crystal, symmetry, system, method, remark, result
silicon-I, -, "complex of substitutional germanium and a lattice vacancy, most stable geometry for each charge state", DD-r2SCAN, the spin is unsure, lowest principal value of the elastic dipole (positive if it expands the crystal) (charge 0) -18.2 eV; middle principal value of the elastic dipole (positive if it expands the crystal) (charge 0) -17.8 eV; highest principal value of the elastic dipole (positive if it expands the crystal) (charge 0) 1.9 eV
beta-silicon nitride, -, "sulfur in an interstitial position, lowest-energy structure on the migration pathway", hybrid DFT (HSE06), a rival form or path lies close; not checked against measurements, "lowest principal value of the elastic dipole (positive if it expands the crystal) (charge -2, Fermi level at the valence band top) 2.3 eV; middle principal value of the elastic dipole (positive if it expands the crystal) (charge -2, Fermi level at the valence band top) 2.3 eV; highest principal value of the elastic dipole (positive if it expands the crystal) (charge -2, Fermi level at the valence band top) 9.2 eV"
baddeleyite-type hafnium dioxide, -, "complex of a nitrogen atom occupying an oxygen lattice site and hydrogen in an interstitial position, most stable geometry for each charge state", DD-r2SCAN, not checked against measurements, "lowest principal value of the elastic dipole (positive if it expands the crystal) (charge +2, Fermi level at the valence band top) -0.9 eV; middle principal value of the elastic dipole (positive if it expands the crystal) (charge +2, Fermi level at the valence band top) 5.5 eV; highest principal value of the elastic dipole (positive if it expands the crystal) (charge +2, Fermi level at the valence band top) 9.5 eV"
wurtzite aluminum nitride, P63mc, "lithium in an interstitial position, lowest-energy structure on the migration pathway", DFT (PBEsol), not checked against measurements, "lowest principal value of the elastic dipole (positive if it expands the crystal) (charge +1, Fermi level at the valence band top) 2.5 eV; middle principal value of the elastic dipole (positive if it expands the crystal) (charge +1, Fermi level at the valence band top) 2.5 eV; highest principal value of the elastic dipole (positive if it expands the crystal) (charge +1, Fermi level at the valence band top) 10.2 eV"
corundum (aluminium oxide), -, "aluminum-site vacancy, most stable geometry for each charge state", DD-r2SCAN, the supercell may bias an open shell's anisotropy; not checked against measurements, "lowest principal value of the elastic dipole (positive if it expands the crystal) (charge -2, Fermi level at the valence band top) 1.7 eV; middle principal value of the elastic dipole (positive if it expands the crystal) (charge -2, Fermi level at the valence band top) 11.7 eV; highest principal value of the elastic dipole (positive if it expands the crystal) (charge -2, Fermi level at the valence band top) 13.9 eV"
4H-SiC, P63mc, "As on Si's site next to F on C's site, in its lowest form at each charge", DFT (r2SCAN), not checked against measurements, "lowest principal value of the elastic dipole (positive if it expands the crystal) (charge +1, Fermi level at the valence band top) 5.8 eV; middle principal value of the elastic dipole (positive if it expands the crystal) (charge +1, Fermi level at the valence band top) 13.1 eV; highest principal value of the elastic dipole (positive if it expands the crystal) (charge +1, Fermi level at the valence band top) 20.0 eV"
α-gallium(III) nitride, -, "boron atom occupying a gallium lattice site, most stable geometry for each charge state", DD-r2SCAN, not checked against measurements, "lowest principal value of the elastic dipole (positive if it expands the crystal) (charge +1, Fermi level at the valence band top) -11.3 eV; middle principal value of the elastic dipole (positive if it expands the crystal) (charge +1, Fermi level at the valence band top) -11.3 eV; highest principal value of the elastic dipole (positive if it expands the crystal) (charge +1, Fermi level at the valence band top) -2.0 eV"
beta-Ga2O3, C2/m, "Li on Ga's site, in its lowest form at each charge", DFT (r2SCAN), the supercell may bias an open shell's anisotropy; not checked against measurements, "lowest principal value of the elastic dipole (positive if it expands the crystal) (charge -1, Fermi level at the valence band top) -0.2 eV; middle principal value of the elastic dipole (positive if it expands the crystal) (charge -1, Fermi level at the valence band top) 0.2 eV; highest principal value of the elastic dipole (positive if it expands the crystal) (charge -1, Fermi level at the valence band top) 3.2 eV"